Simulation summary

V₃SnGe₅ [C2] by BLYP -> density of states within about 0.4 eV of the Fermi level 0.568 states/eV per atom
Pd₃In₇ [Im3̄m], Na_In (7-fold site), 1 in 28 by HSE06 (remark: doubtful) -> density of states within about 0.4 eV of the Fermi level 0.218 states/eV per atom
Cd₂Sc₃Ag [P4/mmm] by OFR2 -> density of states within about 0.4 eV of the Fermi level 0.909 states/eV per atom
(001) OsAl₂ surface [I4/mmm], 12.4 Å film by rSCAN -> calculated band gap 0.00 eV
K₂Cu₃Ge₅O₁₄ [P1̄], V_O⁰ (site 6 of 7), 48-atom cell by AM05 (remark: doubtful: the moment doesn't fit the electron count, so bands are partly filled on this k-mesh) -> net spin moment of the cell 2.776 μB, largest spin moment on one atom 0.524 μB
La₅CoSn [P4/mmm], Au_Co, 1 in 4 by HISS -> density of states within about 0.4 eV of the Fermi level 0.881 states/eV per atom
YCo₂In [Pmma], Ag_In, 1 in 8 by vdW-DF2 (remark: doubtful) -> net spin moment of the cell 18.67 μB
(100) PtSnTe surface [Pca2₁], 6.5 Å film by optB88-vdW (remark: doubtful: it includes the strain energy of another functional's geometry) -> surface energy 0.97 J/m2
Mg4Mo3WN8 [Imm2] by PBEsol -> volume 9.6 Å³/atom
Nb₆VAl [Pm3̄], Mo_V, 1 in 4 by PBEsol -> density of states within about 0.4 eV of the Fermi level 0.987 states/eV per atom
Mg₂Cd₄S₄TeSe [Cm] by PBEsol -> longitudinal speed of sound in a polycrystal 4.146 km/s, transverse speed of sound in a polycrystal 1.915 km/s, elastic Debye temperature 216.6 K
(010) Ga₂BP₃ surface [Cm], 5.4 Å film by LDA (remark: doubtful) -> work function 5.74 eV
Sc₄GaAlN₂ [P6̄m2] by PBEsol -> density of states within about 0.2 eV of the Fermi level 0.553 states/eV per atom, shear modulus (Hill average) 79.69 GPa, Young's modulus (Hill average) 193.9 GPa, elastic constant C11 224.4 GPa, elastic constant C12 63.85 GPa, elastic constant C13 55.30 GPa
Ca₂ScSbO₆ [P2₁/c] by HSE06 -> formation energy -2.79 eV/atom
La₆CSb₂ [Fm3̄m] by r2SCAN -> lattice constant a 10.18 Å, density 6.861 g/cm³, mean distance to the nearest neighbour 2.765 Å, shortest distance between two atoms 2.527 Å
paramontroseite VO2 [Pnma], (100) surface, 18.5 Å film by PBEsol -> magnetic moment 0.33 μB/atom
(101) MoCuAl₄ surface [P4/mmm], 16.9 Å film by vdW-DF3-opt1 (remark: doubtful: it includes the strain energy of another functional's geometry) -> surface energy 1.47 J/m2
NiCu₄, (110)-oriented film, about 8 Å thick ({210} on the underlying cubic axes), with Ru for the outermost Cu by vdW-DF-cx -> density of states within about 0.2 eV of the Fermi level 0.824 states/eV per atom, spin polarisation near the Fermi level -49.37 %, largest spin moment on one atom 1.794 μB
Sc3In3Al2N8 [C2], Zr substituting for Sc (site 3 of 3), 1 in 6 by r2SCAN -> lattice constant a 6.415 Å, lattice constant b 12.88 Å, lattice constant c 5.444 Å, mean distance from the doped site to its 6 nearest neighbours 2.230 Å, change in volume per atom 1.253 %
(001) SiN₂ surface [Pa3̄], 11.1 Å film by rSCAN -> surface energy 2.52 J/m2
Pt₅Cu₃ [R3̄m], V_Pt⁰ (site 2 of 3), 32-atom cell, Cu-rich by PET-MAD-S 1.6 (machine-learned potential) -> formation energy 1.35 eV
L12 Fe₃Ga [Pm3̄m], Ir_Ga, 1 in 8 by r2SCAN -> lattice constant a 3.653 Å, mean distance from the doped site to its 12 nearest neighbours 2.614 Å, change in volume per atom 1.136 %
(010) La₂FeCoCGe₂ surface [Cm], 8.0 Å film by LDA -> work function 4.00 eV
(111) Sc₂Ir₆B surface [Fm3̄m], 18.4 Å film by LDA -> work function 5.42 eV
Sc₂CrPt₉ [P4/mmm], Ta_Sc, 1 in 4 by BEEF-vdW (remark: doubtful: it includes the strain energy of another functional's geometry) -> substitution energy 1.00 eV
TaWNb₂Si₄P₄ [I4mm] by PET-MAD-S 1.6 (machine-learned potential) -> volume 14.9 Å³/atom
(100) Pb₂SeTe surface [I4₁/amd], 9.4 Å film by HISS+SOC -> ionization potential 4.77 eV
BaScSi [P4/nmm], (100) surface, 7.2 Å film by r2SCAN -> mean distance to the nearest neighbour 2.951 Å, distance between the film's outermost nuclei 5.778 Å, shortest distance between two atoms 2.701 Å
BiInTe₃ [P2₁/m], two-dimensional crystal, 2 layers by HSE06+D3 -> electron affinity 4.48 eV
Y₂Cu₄Al₃Ga [Amm2] by PBEsol -> mean distance from Al to its 5 nearest neighbours 2.442 Å
H₆Cd₂SeSBr₆ [P1] by r2SCAN+D3(BJ) (remark: doubtful: it includes the strain energy of another functional's geometry) -> formation energy -0.59 eV/atom
brownmillerite-type Ca₂Al₂O₅, Se_Al (4-fold site), 1 in 8 by r2SCAN+rVV10 (remark: doubtful) -> calculated widest gap near the Fermi level 1.508 eV